{"formula": "Ni3Si", "sg": "Pm-3m", "case": "(111) surface, L12 structure, 16.0 Å slab, relaxed in the 1×1 cell, cut between atomic planes 2.00 Å apart, with Ni and Si outermost on both sides, for the outermost Si atom", "xc": "DFT (r2SCAN)", "remark": "r2SCAN probably overstates the clean faces' magnetism", "outward displacement from the bulk site [Å]": -0.01, "lateral displacement from the bulk site [Å]": 0.00, "Bader charge [e]": 0.27, "shortest Si-Ni distance [Å]": 2.449, "atomic magnetic moment [μB]": 0.01}